{"formula": "Sn2Pb7Si", "sg": "Cm, monoclinic", "case": "at 2 GPa", "xc": "r2SCAN+rVV10", "density of electronic states g(E) within roughly 0.2 eV on either side of the Fermi level [states/eV per atom]": 0.176}
{"formula": "Ir7Hg", "sg": "Fm-3m, cubic", "case": "-1.5% biaxial strain in the (111) plane", "xc": "BLYP", "density of electronic states g(E) within roughly 0.2 eV on either side of the Fermi level [states/eV per atom]": 1.012}
{"formula": "gamma-TiAl", "sg": "P4/mmm, tetragonal", "case": "+0.75% uniaxial strain along [110]", "xc": "PBEsol", "density of electronic states g(E) within roughly 0.2 eV on either side of the Fermi level [states/eV per atom]": 0.927, "mean magnitude of the group velocity on the Fermi surface [10⁵ m/s]": 3.607, "strain energy per atom [meV/atom]": 0.286, "stress along the uniaxial loading direction (positive for tension) [GPa]": 0.912}
{"formula": "HgTi2C", "sg": "R-3m", "xc": "r2SCAN", "density of electronic states g(E) within roughly 0.2 eV on either side of the Fermi level [states/eV per atom]": 0.457, "mean magnitude of the group velocity on the Fermi surface [10⁵ m/s]": 3.748}
{"formula": "Ti6In2N", "sg": "P-3m1, trigonal", "xc": "r2SCAN+SOC", "remark": "doubtful: the average over energy may be far from the value at the Fermi level itself, and can even change the other way", "density of electronic states g(E) within roughly 0.2 eV on either side of the Fermi level [states/eV per atom]": 1.080}
{"formula": "YNi2Pb", "sg": "P63/mmc", "xc": "LDA", "density of electronic states g(E) within roughly 0.2 eV on either side of the Fermi level [states/eV per atom]": 0.635}
{"formula": "KNi2S2", "sg": "I4/mmm, tetragonal", "xc": "r2SCAN", "density of electronic states g(E) within roughly 0.2 eV on either side of the Fermi level [states/eV per atom]": 1.127, "shear modulus (VRH average) [GPa]": 22.19, "E_Hill [GPa]": 57.39, "elastic constant C11 [GPa]": 93.85, "elastic constant C12 [GPa]": 16.72, "elastic constant C13 [GPa]": 33.79}
{"formula": "Nb3Mo2Cu2", "sg": "R3m", "case": "at 3 GPa", "xc": "PBEsol", "remark": "doubtful: the average over energy may be far from the value at the Fermi level itself, and can even change the other way", "density of electronic states g(E) within roughly 0.2 eV on either side of the Fermi level [states/eV per atom]": 1.106}
{"formula": "TiSi2-type TiGe2", "xc": "r2SCAN-L", "density of electronic states g(E) within roughly 0.2 eV on either side of the Fermi level [states/eV per atom]": 0.360}
{"formula": "Sr2MoAgO6", "sg": "C2/m, monoclinic", "xc": "optB88-vdW", "remark": "doubtful: it relaxed to a cell whose proportions differ from the given one's by over 8%", "density of electronic states g(E) within roughly 0.2 eV on either side of the Fermi level [states/eV per atom]": 0.330}
{"formula": "CsReCl6", "sg": "R-3m, rhombohedral", "xc": "TPSS", "density of electronic states g(E) within roughly 0.2 eV on either side of the Fermi level [states/eV per atom]": 0.650, "near-EF spin polarization [%]": 100, "largest atomic spin magnetic moment [μ_B]": 1.543}
{"formula": "Ti3Si", "sg": "Cmcm, orthorhombic", "xc": "HSE06", "density of electronic states g(E) within roughly 0.2 eV on either side of the Fermi level [states/eV per atom]": 0.424}